OH-terminated α-cristobalite SiO2(101) with 4.9 OH nm⁻² as single silanols, reaction O-TiBr3* + H2O → O-TiBr2(OH)* + HBr (co-reactant's ligand exchange; following O-H* + TiBr4 → O-TiBr3* + HBr; the grafted Ti is bonded to one O of the surface), periodic cell with a 1.63 nm² cross section by HSE06-D3(BJ)//r2SCAN+rVV10 (remark: not checked against measurements) → E(pre-reaction complex) − E(surface) − E(gas-phase reactant) -0.99 eV, energy of reaction ΔEr (reactants and products both separated) 0.11 eV, energy of the adsorbed products relative to the separated reactants, prior to desorption -0.34 eV, desorption energy E_des of the gaseous product 0.45 eV